bare TiN(100), one impact of a neutral 50 eV Ar atom, incident along the normal, on a line that passes 1.08 Å from N at the top and 1.12 Å from Ti 0.2 Å below the top, slab at 0 K by r2SCAN+rVV10 on r2SCAN geometries (remark: not checked against measurements; one trajectory, not a mean) => net energy change of the relaxed slab plus any departed species at rest, relative to the pristine slab and the free projectile 4.82 eV
low-cristobalite SiO₂(101) carrying 4.9 non-geminal silanols per nm², with 4.9 HCl per nm² added, one impact of a neutral 50 eV Ar atom, incidence along the normal, b = 1.42 Å to Cl at height 2.3 Å above the top and b = 0.07 Å to H at height 0.8 Å above the top, aimed 0.1 Å from the highest Si atom, slab at 0 K by DFT-r2SCAN (remark: not checked against measurements; a longer run might end differently; one trajectory, not a mean) => lasting ΔE: relaxed slab with Ar and whatever it lost, at rest, minus pristine slab and free Ar 4.89 eV
fluorinated monoclinic HfO2(-111), with 18.3 F per nm², one impact of a neutral 50 eV Xe atom, incident along the normal, aimed at a point 0.1 Å from the highest Hf atom, on a line that passes 0.54 Å from F 1.8 Å above the top and 0.10 Å from Hf at the top, slab at 0 K by r2SCAN+rVV10 on r2SCAN geometries (remark: not checked against measurements; a longer run might end differently; one trajectory, not a mean; too near zero to tell its sign) => net energy change of the relaxed slab plus any departed species at rest, relative to the pristine slab and the free projectile 1.59 eV
dimerized Si₀.₅Ge₀.₅(100) (2×1) with one H adsorbed on every dimer atom, one impact of a neutral 25 eV Ar atom, perpendicular incidence, path 0.67 Å from H lying 1.4 Å above the top and 1.18 Å from Ge lying at the top itself, slab temperature 0 K by PBEsol on r2SCAN geometries (remark: not checked against measurements; a longer run might end differently; one trajectory, not a mean) => lasting ΔE: relaxed slab with Ar and whatever it lost, at rest, minus pristine slab and free Ar 8.47 eV
β-Si₃N₄(0001) slab with 6.0 F atoms and 6.0 NH groups per nm², one impact of a neutral 50 eV Ar atom, normal incidence, aim point 0.1 Å from the highest-lying Si, line–atom distances 0.93 Å (F, 1.1 Å above top) and 0.10 Å (Si, 0.1 Å below top), 0 K slab by RPBE on r2SCAN geometries (remark: not checked against measurements; one trajectory, not a mean) => net energy change of the relaxed slab plus any departed species at rest, relative to the pristine slab and the free projectile 3.79 eV
(2×1)-O phase on Mo(110), with half a monolayer of O in threefold hollow sites, one impact of a neutral 35 eV Ar atom, normal-incidence trajectory aimed 0.1 Å off the highest atom (O), 0.10 Å from O at height 1.1 Å above the top and 1.65 Å from top-level Mo, slab at 0 K by PBEsol on r2SCAN geometries (remark: not checked against measurements; one trajectory, not a mean) => net energy change of the relaxed slab plus any departed species at rest, relative to the pristine slab and the free projectile 3.20 eV